* gas-phase dissociative electron attachment e⁻ + YCl2(OtBu) → YCl2⁻ + OtBu: PBE0-D3(BJ)//ωB97X-D3(BJ) (remark: not checked against measurements) thermochemical threshold energy at 0 K 3.62 eV
* gas-phase dissociative ionization e⁻ + BMe2(dmae) → BMe2⁺ + dmae + 2 e⁻, dmae: 2-dimethylaminoethoxo: B2GP-PLYP-D3(BJ)//ωB97X-D3(BJ) (remark: not checked against measurements) thermochemical threshold energy at 0 K 11.94 eV
* gas-phase dissociative ionization e⁻ + GeCl2(OiPr) → GeCl2 + OiPr⁺ (rearranged) + 2 e⁻: CCSD(T)//ωB97X-D3(BJ) (remark: not checked against measurements) thermochemical threshold energy at 0 K 7.54 eV
* electron-impact ion-pair formation from gas-phase Cr(C$_6$H$_6$)(CO)$_3$ producing Cr(C$_6$H$_6$)(CO)$_2$⁻ and CO⁺: PBE0-D3(BJ)//ωB97X-D3(BJ) (remark: not checked against measurements; the double hybrid and the other functionals disagree) thermochemical threshold energy at 0 K 15.00 eV
* the gas-phase dissociative ionization e⁻ + P(OH)(OiPr)2 → P(OH)(OiPr)⁺ + OiPr + 2 e⁻: r²SCAN-D4//ωB97X-D3(BJ) (remark: not checked against measurements) thermochemical threshold energy at 0 K 10.32 eV
* gas-phase ion-pair formation e⁻ + Mo(NtBu)Cl → MoCl⁻ + NtBu⁺ (rearranged) + e⁻: CCSD(T)//ωB97X-D3(BJ) (remark: not checked against measurements; some of this molecule's thresholds have a large triples correction; a ground state's spin is unsure) thermochemical threshold energy at 0 K 9.90 eV
* gas-phase ion-pair formation e⁻ + Pt(CO)$_2$(thf) → Pt(CO)$_2$⁻ + THF⁺ + e⁻, thf: tetrahydrofuran: B2GP-PLYP-D3(BJ)//ωB97X-D3(BJ) (remark: not checked against measurements) thermochemical threshold energy at 0 K 8.83 eV
* gas-phase dissociative electron attachment e⁻ + Cr(CO)4(NCMe) → Cr(CO)4⁻ + MeCN, NCMe: acetonitrile: PBE0-D3(BJ)//ωB97X-D3(BJ) (remark: not checked against measurements) thermochemical threshold energy at 0 K -0.37 eV